1. TiSi (Pnma, No. 62), S interstitial migration, along [010], the fastest diffusion direction: r2SCAN + harmonic transition-state theory (remark: not checked against measurements; most of the impurity would be trapped at vacancies, so a measured diffusivity would be lower) log10 of the diffusion coefficient in m²/s at 100 °C -26.2, log10 of the diffusion coefficient in m²/s at 400 °C -17.3, log10 of the diffusion coefficient in m²/s at 800 °C -13.2, apparent activation energy of the diffusion coefficient at 400 °C 1.47 eV, log10 of the diffusion pre-exponential factor D_0 (m²/s) at 400 °C -6.3
2. Al2Pt (Fm-3m, No. 225), N interstitial migration: RPBE + harmonic transition-state theory on rescaled r2SCAN geometries and vibrations (remark: not checked against measurements; the lowest interstitial has a host atom off its site, which may take a high barrier to reach; in the undisturbed crystal it would dissolve less, bind to vacancies much more strongly and perhaps move faster) log10 of the diffusion coefficient in m²/s at 100 °C -21.2, log10 of the diffusion coefficient in m²/s at 400 °C -14.9, log10 of the diffusion coefficient in m²/s at 800 °C -11.9, apparent activation energy of the diffusion coefficient at 400 °C 1.05 eV, log10 of the diffusion pre-exponential factor D_0 (m²/s) at 400 °C -7.0